Simulation summary

compound & symmetry & system & theory & remark & FWHM at 0 K of the luminescence from electron capture by a centre of charge +1 [eV] \\
\hline
4H-carborundum & P6$_{3}$mc & Au$_\text{Si}$, hexagonal Si site, spin moment 2 μB in charge state +1 and 3 μB in charge state 0 & r²SCAN & such values missed their lab check & 0.32 \\